According to optB86b-vdW, HfTiZr2N4 (Cm) (1 + 1 superlattice) has an electronic DOS in a window of about ±0.4 eV centered on the Fermi energy of 0.382 states/eV per atom.